DFT results

## CrBO₄ in I4̄
PBEsol+U results
calculated band gap: 1.00 eV

## IrB in Cmcm, (100) surface, 4.0 Å film
HSE06 results
calculated band gap: 0.00 eV

## BaAuGa in P2₁3, (001) surface, 10.4 Å thick
HSE06 results
calculated band gap: 0.00 eV

## Ir₂Ni₅Ga in Fmmm
HSE12s results
calculated band gap: 0.00 eV